Computed values

Calculations on an intermediate of the gas-phase protolysis Pt(MeCp)(CH3)3 + HBr → Pt(MeCp)(CH3)2Br + CH4 (singlet, whose only reacting bonds are the old Pt-C and the new H-C) with PW6B95-D3(BJ)//ωB97X-D3(BJ) (remark: not checked against measurements) yield a ΔH_298 with respect to the isolated reactants of 78.4 kJ mol⁻¹. Calculations on the reactant complex of the gas-phase ligand exchange TaH2Br3 + AlH3 → TaH3Br2 + AlH2Br (singlet) with PBE0-D3(BJ)//ωB97X-D3(BJ) (remark: not checked against measurements) yield a ΔH_298 with respect to the isolated reactants of -144.1 kJ mol⁻¹. With PBE0-D3(BJ)//ωB97X-D3(BJ), we obtain for the reactant complex of the gas-phase reaction Hf(CH3O)3Cp + Si(OH)3(Si(OH)3) → Hf(Si(OH)3)(CH3O)2Cp + Si(OH)3(OCH3) (singlet; second reactant: a molecular model of an oxygen vacancy, which is an Si-Si bond; surface modeled: silica) (remark: not checked against measurements) a ΔH_298 with respect to the isolated reactants of -66.0 kJ mol⁻¹. Calculations on the product complex of the gas-phase ligand exchange Cu(hfac)(cod) + AlH3 → CuH(cod) + AlH2(hfac) (singlet; cod: 1,5-cyclooctadiene, hfac: hexafluoroacetylacetonate) with ωB97M-V//ωB97X-D3(BJ) (remark: not checked against measurements) yield a ΔH_298 with respect to the isolated reactants of -186.7 kJ mol⁻¹. Calculations on the reactant complex of the gas-phase abstraction Rh(MeCp)(chd) + F → Rh(cyclo[CH2CHCHCHCHCH])(MeCp) + HF (doublet; chd: 1,3-cyclohexadiene) with r2SCAN-D4//ωB97X-D3(BJ) (remark: not checked against measurements) yield a ΔH_298 with respect to the isolated reactants of -256.5 kJ mol⁻¹. Calculations on the reactant complex of the gas-phase oxidative addition Rh(C2H4)Cp + HF → RhH(C2H4)CpF (singlet) with PW6B95-D3(BJ)//ωB97X-D3(BJ) (remark: not checked against measurements) yield a ΔH_298 with respect to the isolated reactants of -23.9 kJ mol⁻¹. Calculations on the reactant complex of the gas-phase silylation Cu(acac)2 + SiHCl3 → Cu(SiCl3)(acac) + Hacac (doublet; Hacac: acetylacetone (enol), acac: acetylacetonate) with ωB97M-V//ωB97X-D3(BJ) (remark: not checked against measurements) yield a ΔH_298 with respect to the isolated reactants of -28.2 kJ mol⁻¹. Calculations on the reactant complex of the gas-phase ligand exchange Nb((CH3)3CN)(N(CH3)2)3 + Zn(C2H5)2 → Nb((CH3)3CN)(N(CH3)2)2(C2H5) + Zn(N(CH3)2)(C2H5) (singlet) with PW6B95-D3(BJ)//ωB97X-D3(BJ) (remark: not checked against measurements) yield a ΔH_298 with respect to the isolated reactants of -49.5 kJ mol⁻¹. Calculations on the reactant complex of the gas-phase abstraction Ti(CH3CH(CH3)O)4 + H → Ti(CH3CH(CH3)O)3(CH3C(CH3)O) + H2 (doublet) with PW6B95-D3(BJ)//ωB97X-D3(BJ) (remark: not checked against measurements) yield a ΔH_298 with respect to the isolated reactants of -1.6 kJ mol⁻¹. With PBE0-D3(BJ)//ωB97X-D3(BJ), we obtain for an intermediate of the gas-phase ligand exchange TaF5 + In(CH3)3 → Ta(CH3)F4 + In(CH3)2F (singlet, with both the old and the new bonds) (remark: not checked against measurements) a ΔH_298 with respect to the isolated reactants of -65.3 kJ mol⁻¹. Calculations on the reactant complex (RC) for the ligand-exchange reaction HfHI3 + AlH3 → HfH2I2 + AlH2I in the gas phase (singlet) with r2SCAN-D4//ωB97X-D3(BJ) (remark: not checked against measurements) yield a ΔH_298 with respect to the isolated reactants of -173.1 kJ mol⁻¹. Calculations on the product complex for the gas-phase ligand-exchange reaction Mo(CH3)3F3 + Al(CH3)3 → Mo(CH3)4F2 + Al(CH3)2F (singlet) with r2SCAN-D4//ωB97X-D3(BJ) (remark: not checked against measurements) yield a ΔH_298 with respect to the isolated reactants of -177.8 kJ mol⁻¹. With r2SCAN-D4//ωB97X-D3(BJ), we obtain for the reactant complex of the gas-phase protolysis ZrCl3F + HF → ZrCl2F2 + HCl (singlet) (remark: not checked against measurements) a ΔH_298 with respect to the isolated reactants of -33.4 kJ mol⁻¹. Calculations on the product complex of the gas-phase ligand exchange Zn(C2H5)2 + Al(N(CH3)2)3 → Zn(N(CH3)2)(C2H5) + Al(N(CH3)2)2(C2H5) (singlet) with ωB97M-V//ωB97X-D3(BJ) (remark: not checked against measurements) yield a ΔH_298 with respect to the isolated reactants of -142.8 kJ mol⁻¹. Calculations on the product complex of the gas-phase reaction CoCp(CO)2 + SiF(OSiH3)3 → CoF(CO)2 + Si(OSiH3)3(cyclo[CHCHCHCHCH]) (singlet; second reactant: a molecular model of a fluoride; surface modeled: silica) with PW6B95-D3(BJ)//ωB97X-D3(BJ) (remark: not checked against measurements) yield a ΔH_298 with respect to the isolated reactants of 178.2 kJ mol⁻¹. Calculations on the reactant complex of the gas-phase abstraction Ru(CH3)Cp(CO)2 + NH2 → Ru(CH2)Cp(CO)2 + NH3 (doublet) with PBE0-D3(BJ)//ωB97X-D3(BJ) (remark: not checked against measurements) yield a ΔH_298 with respect to the isolated reactants of -10.5 kJ mol⁻¹. With PBE0-D3(BJ)//ωB97X-D3(BJ), we obtain for the reactant complex of the gas-phase abstraction Al(CH3CH(CH3)O)(CH3)2 + F → Al(CH3C(CH3)O)(CH3)2 + HF (doublet) (remark: not checked against measurements) a ΔH_298 with respect to the isolated reactants of -339.8 kJ mol⁻¹. With ωB97M-V//ωB97X-D3(BJ), we obtain for the reactant complex of the gas-phase ligand exchange CoCp2 + Al(CH3)3 → Co(CH3)Cp + Al(CH3)2Cp (doublet) (remark: not checked against measurements) a ΔH_298 with respect to the isolated reactants of -40.2 kJ mol⁻¹. With ωB97M-V//ωB97X-D3(BJ), we obtain for the product complex of the gas-phase abstraction Co(tmeda)Cl2 + OH → Co(CH3N(CH3)CH2CHN(CH3)CH3)Cl2 + H2O (triplet; tmeda: tetramethylethylenediamine) (remark: not checked against measurements; spin-contaminated) a ΔH_298 with respect to the isolated reactants of -148.9 kJ mol⁻¹. Calculations on the reactant complex of the gas-phase abstraction Ta(CH3)3Cl2 + OH → Ta(CH2)(CH3)2Cl2 + H2O (doublet) with PBE0-D3(BJ)//ωB97X-D3(BJ) (remark: not checked against measurements) yield a ΔH_298 with respect to the isolated reactants of -192.1 kJ mol⁻¹. Calculations on the product complex for the gas-phase ligand-exchange reaction CoCl2 + AlH(CH3)2 → CoHCl + Al(CH3)2Cl (quartet) with PBE0-D3(BJ)//ωB97X-D3(BJ) (remark: not checked against measurements) yield a ΔH_298 with respect to the isolated reactants of -167.3 kJ mol⁻¹. With ωB97M-V//ωB97X-D3(BJ), we obtain for an intermediate of the gas-phase ligand exchange Co(Me-amd)2 + AlCl3 → Co(Me-amd)Cl + Al(Me-amd)Cl2 (quartet, with both the old and the new bonds; Me-amd: N,N'-dimethylacetamidinate) (remark: not checked against measurements) a ΔH_298 with respect to the isolated reactants of -228.5 kJ mol⁻¹. Calculations on the reactant complex (RC) of the protolysis Nb(CH3O)F4(g) + CH3OH(g) → Nb(CH3O)2F3(g) + HF(g) (singlet) with ωB97M-V//ωB97X-D3(BJ) (remark: not checked against measurements) yield a ΔH_298 with respect to the isolated reactants of -90.3 kJ mol⁻¹. With r2SCAN-D4//ωB97X-D3(BJ), we obtain for the NbI5···SiCl3 pre-reaction complex for gas-phase abstraction leading to NbI4 + SiCl3I (doublet) (remark: not checked against measurements) a ΔH_298 with respect to the isolated reactants of -13.9 kJ mol⁻¹.